DFT results

Task: estimate the vdW-DF-cx result for a (001) film of Ni4Al (about 7 Å thick) (remark: doubtful: a missing or small moment may come from starting with too little spin, or none).
Answer: work function 4.57 eV

Q: What does TM give for In3Au2Sb3P2 in C2/m (remark: doubtful: it includes the strain energy of another functional's geometry)?
A: The ΔE_mix vs. C2/m In3Au2Sb5 and C2/m In3Au2P5 is -9.630 meV/atom.

Q: What does HSEsol give for a (11-20)-cut slab of PdPtLa2 (thickness ≈ 8 Å, indexed as {110} in the underlying cubic cell, Gd substituted for the outermost La)?
A: The magnetic moment per atom is 1.86 μB per atom.

Q: What does r2SCAN+D3(BJ) give for rhodium substituting for tin (Rh_{Sn}) (site 2 of 2) in tin disulfide in R-3m (1 of 12 replaced)?
A: The computed maximum gap around the Fermi energy is 1.112 eV and the computed HOMO-LUMO energy gap ΔE_HL is 0.000 eV.
In the lab, undoped SnS2 (2H) shows a band gap of 2.18 eV.